Compound & Space group & System & Functional & Remark & Result \\
\hline
C & Fd$\bar{3}$m & B in an interstitial position, charge state q = 0, spin S = 1/2 & DFT-HSE06 & from a small supercell, whose images affect the defect strongly & smallest eigenvalue of the on-site force-constant matrix of B 29.9 eV/Å²; B self-force constant in the principal direction of intermediate stiffness 36.9 eV/Å²; on-site force constant of B along the stiffest direction 43.5 eV/Å² \\
rock-salt MgO & - & Mg-site B, defect charge +1, B relaxes away from the ideal site & DFT-HSE06 & - & smallest eigenvalue of the on-site force-constant matrix of B 17.0 eV/Å²; B self-force constant in the principal direction of intermediate stiffness 43.7 eV/Å²; on-site force constant of B along the stiffest direction 43.7 eV/Å² \\
cubic BAs & - & - & DFT-HSE06 & - & isotropic on-site force constant of B 17.8 eV/Å² \\
2H-AlN & - & B in an interstitial position, charge state +3 & DFT-PBEsol & from a small supercell, whose images affect the defect strongly & smallest eigenvalue of the on-site force-constant matrix of B 14.2 eV/Å²; B self-force constant in the principal direction of intermediate stiffness 33.1 eV/Å²; on-site force constant of B along the stiffest direction 33.1 eV/Å² \\
zinc-blende GaAs & F$\bar{4}$3m & Ga-site B, uncharged & DFT-PBEsol & - & isotropic on-site force constant of B 9.7 eV/Å² \\
3C-SiC & F$\bar{4}$3m & B in an interstitial position, charge state +1 & DFT-PBEsol & from a small supercell, whose images affect the defect strongly & smallest eigenvalue of the on-site force-constant matrix of B 8.0 eV/Å²; B self-force constant in the principal direction of intermediate stiffness 22.5 eV/Å²; on-site force constant of B along the stiffest direction 22.5 eV/Å² \\
bixbyite In$_2$O$_3$ & Ia$\bar{3}$ & In-site B, In site with C2 symmetry, neutral charge state, off-site B resembling an interstitial-vacancy pair & DFT-r2SCAN & - & smallest eigenvalue of the on-site force-constant matrix of B 17.0 eV/Å²; B self-force constant in the principal direction of intermediate stiffness 35.9 eV/Å²; on-site force constant of B along the stiffest direction 39.5 eV/Å² \\
AlSb & F-43m & B on Sb's site, charge -2 & DFT-PBEsol & - & isotropic on-site force constant of B 12.2 eV/Å² \\